Simulation summary

formula & symmetry & theory & result & experiment \\
\hline
WRh$_{3}$ & P6$_{3}$/mmc, hexagonal & PBEsol + spin-orbit coupling & plasma frequency along the a axis 4.3 eV; c-axis plasma frequency 4.7 eV & - \\
CaAg & Cmcm, orthorhombic & r2SCAN & Drude plasma energy 5.1 eV; rms Fermi velocity 0.62 ×10⁶ m/s; ħω_ln 9.6 meV; root-mean-square phonon energy ħω_2 weighted by electron–phonon coupling 13 meV; product λ⟨ω²⟩ of electron-phonon coupling strength and mean-square phonon energy 46 meV²; phonon energy at which the cumulative electron-phonon coupling λ(ω) reaches half its total 9.3 meV & - \\
Ru$_{5}$PdAl$_{6}$ & Immm, orthorhombic & r2SCAN & Drude plasma energy 5.1 eV; rms Fermi velocity 0.45 ×10⁶ m/s; N(E$_{F}$) for both spins 0.64 per eV per atom; λ$_{e}$-ph 0.28; λ$_{tr}$ 0.30; λ$_{tr}$-weighted median phonon energy 21 meV & - \\
Co$_{2}$VAl & Fm$\bar{3}$m, cubic & PBEsol & majority-spin plasma energy 2.7 eV; majority-spin electronic density of states N_↑(E$_{F}$) 0.44 per eV per atom; EPC constant λ (majority spin) 0.37; spin-resolved λ$_{tr}$ for the majority channel 0.40; plasma frequency of the minority-spin carriers 0.50 eV; minority-spin density of states at the Fermi level 0.016 per eV per atom & - \\
WNiP & P$\bar{6}$2m, hexagonal & r2SCAN & plasma frequency along the a axis 2.9 eV; c-axis plasma frequency 3.0 eV & - \\
RhTe & P6$_{3}$/mmc, hexagonal & PBEsol + spin-orbit coupling & Drude plasma energy 5.5 eV; rms Fermi velocity 0.62 ×10⁶ m/s; ħω_ln 11 meV; root-mean-square phonon energy ħω_2 weighted by electron–phonon coupling 13 meV; product λ⟨ω²⟩ of electron-phonon coupling strength and mean-square phonon energy 120 meV²; phonon energy at which the cumulative electron-phonon coupling λ(ω) reaches half its total 11 meV & - \\
Ni$_{2}$Si & Pmmn, orthorhombic & r2SCAN & Drude plasma energy 4.3 eV; rms Fermi velocity 0.46 ×10⁶ m/s; N(E$_{F}$) for both spins 0.35 per eV per atom; λ$_{e}$-ph 0.19; λ$_{tr}$ 0.21; λ$_{tr}$-weighted median phonon energy 20 meV & Ni2Si (Pnma): plasma energy 2.4 eV (optical) \\
LaAuAl$_{3}$ & I4mm, tetragonal & PBEsol + spin-orbit coupling & Drude plasma energy 4.0 eV; rms Fermi velocity 0.71 ×10⁶ m/s; ħω_ln 15 meV; root-mean-square phonon energy ħω_2 weighted by electron–phonon coupling 22 meV; product λ⟨ω²⟩ of electron-phonon coupling strength and mean-square phonon energy 99 meV²; phonon energy at which the cumulative electron-phonon coupling λ(ω) reaches half its total 13 meV & - \\